Calculated properties

When C4H8Li2O8 (P-1) is calculated with r2SCAN+rVV10, the isochoric specific heat at 298 K is 1.24 J/(g K). When Ga3AlO6 (R-3) is calculated with r2SCAN, the isochoric specific heat at 298 K is 0.535 J/(g K). We ran r2SCAN on indium gallium zinc oxide (ZnInGaO<sub>4</sub>) (R3m) and found that its isochoric specific heat at 298 K is 0.432 J/(g K). We ran r2SCAN+rVV10 on AgScTe2 (P-3m1) and found that its isochoric specific heat at 298 K is 0.238 J/(g K). When RhTbSr<sub>3</sub>O<sub>6</sub> (R-3c) is calculated with r2SCAN, the isochoric specific heat at 298 K is 0.368 J/(g K). When Co(HSeO<sub>3</sub>)<sub>2</sub>·2H<sub>2</sub>O (P2<sub>1</sub>/c) is calculated with r2SCAN+U+rVV10, the isochoric specific heat at 298 K is 0.697 J/(g K). When Ag<sub>2</sub>BaSiSeS<sub>3</sub> (Cm) is calculated with r2SCAN, the isochoric specific heat at 298 K is 0.328 J/(g K). We ran r2SCAN on ZnCa<sub>2</sub>AsP (Cmc2<sub>1</sub>) and found that its isochoric specific heat at 298 K is 0.464 J/(g K). We ran r2SCAN on IrLi<sub>6</sub>KO<sub>6</sub> (R-3m) and found that its isochoric specific heat at 298 K is 0.683 J/(g K). We ran r2SCAN+U on FeCuAgF<sub>6</sub> (C2/c) and found that its isochoric specific heat at 298 K is 0.568 J/(g K). When TlNa<sub>3</sub>Br<sub>6</sub> (P2<sub>1</sub>/c) is calculated with r2SCAN+rVV10, the isochoric specific heat at 298 K is 0.323 J/(g K). We ran r2SCAN+rVV10 on In<sub>2</sub>Zn<sub>3</sub>Te<sub>6</sub> (R3) and found that its isochoric specific heat at 298 K is 0.223 J/(g K).